Calculated properties

| Formula | Symmetry | Case | Method | Conduction band minimum below the vacuum level [eV] |
|---|---|---|---|---|
| Hg5Se2Te3(100) surface | I-4m2, #119 | 4.5 Å slab | HSE | 3.79 |